Computed values

Task: estimate the PBE result for Cu2MoSe4 [I-42m].
Answer: ΔE_f -0.4 eV/atom

Task: estimate the HSE06 result for Lu2RbCsO4 [P2/c].
Answer: ΔE_f -2.7 eV/atom